First-principles data

Within PBEsol+DMFT, LuInV2O8 in I-4m2 is found to have a maximum long-time d-shell magnetic moment in the paramagnetic phase of 0.029 μB and a maximum instantaneous local moment of a d shell of 1.477 μB.

Within PBEsol, ordered Hf$_{0.25}$Zr$_{0.5}$Ti$_{0.25}$N in No. 65 is found to have an incompressibility of 271 GPa.

Within mBEEF, CaYGaSi in No. 38 is found to have a density of states within about 0.2 eV of the Fermi energy of 0.571 states/eV per atom.

Within optB88-vdW, K$_2$LiP in No. 160 (remark: doubtful: it relaxed to a cell whose proportions differ from the given one's by over 8%) is found to have a mean atomic volume of 27.4 Å³ per atom.